DFT results

Within DFT-HSE06, a neutral Bi vacancy (site 1 of 2) in BaBiO3 in R3, rhombohedral (30-atom cell) (remark: doubtful: the moment doesn't fit the electron count, so bands are partly filled on this k-mesh) is found to have a theoretical widest gap near the Fermi level of 0.492 eV, a theoretical gap between filled and empty levels of 0.000 eV, a net spin moment of the cell of 1.5 μB and a largest spin moment on one atom of 0.609 μB. Within DFT-HSE06, Pb4Sn2Se5Te in P3m1, trigonal is found to have a theoretical widest gap near the Fermi level of 0.618 eV and a theoretical gap between filled and empty levels of 0.618 eV. A neutral Al vacancy (4-fold site) in Ga5Al2N5P2 in P1, triclinic (28-atom cell) was studied in DFT-HSE06, where its theoretical widest gap near the Fermi level equals 0.723 eV and its theoretical gap between filled and empty levels equals 0.000 eV. In the lab, undoped MgSiP2 (chalcopyrite, I-42d) shows a band gap of 2.03 eV. An Ir substitutional on Si in chalcopyrite MgSiP2 in I-42d, tetragonal (1 in 10) was studied in DFT-r2SCAN, where its theoretical widest gap near the Fermi level equals 0.463 eV and its theoretical gap between filled and empty levels equals 0.000 eV.